Computed values

I1 O6 Pt1 Rb1 (space group P312, trigonal) / r²SCAN / volume per atom 16.6 Å³/atom
As1 Cd1 P1 Si1 (space group I2_12_12_1, orthorhombic), keeping the MgSiPAs lattice / r²SCAN / mean distance to the closest neighbouring atom 2.353 Å / average of the 4 shortest interatomic distances from the Cd site 2.596 Å